Calculated properties

clean RuO2(110) surface with an adsorbed Al_3 cluster, most stable cluster geometry obtained, surface reaction not included by RPBE (remark: the same calculation in r2SCAN+rVV10 missed its lab check; rests on an intact structure that is metastable against reacting with the surface; the slab's magnetism may be an artefact) -> E_b/n relative to isolated adatoms (positive = attractive) 0.00 eV, energy to remove one atom from the cluster as an isolated adatom -0.74 eV, E_form per atom (vs. bulk metal) -0.76 eV, E_b = (E_slab + n E_atom − E_cluster/slab)/n 3.91 eV
5-atom Bi cluster on bare β-Si3N4(0001), most stable cluster geometry obtained, surface reaction not included by r2SCAN+rVV10 (remark: this method missed its lab check; the surface is metastable, as it has a lower form) -> E_b/n relative to isolated adatoms (positive = attractive) 0.65 eV, energy to remove one atom from the cluster as an isolated adatom 0.15 eV, E_b = (E_slab + n E_atom − E_cluster/slab)/n 3.48 eV, ΔE of fission into supported clusters of size 3 and 2 -0.15 eV
clean ZrN(100) surface with an adsorbed Zn_3 cluster, most stable cluster geometry obtained, surface reaction not included by r2SCAN+rVV10 (remark: this method missed its lab check) -> E_b/n relative to isolated adatoms (positive = attractive) 0.19 eV, E_form per atom (vs. bulk metal) 0.56 eV, E_b = (E_slab + n E_atom − E_cluster/slab)/n 1.12 eV
Pd_2 on clean Si(100)-p(2×2) with buckled dimers, most stable cluster geometry obtained, surface reaction not included by PBEsol (remark: the same calculation in r2SCAN+rVV10 missed its lab check; an atom lies within the surface; the intact adatom is only metastable) -> E_b/n relative to isolated adatoms (positive = attractive) -0.03 eV, energy to remove one atom from the cluster as an isolated adatom -0.05 eV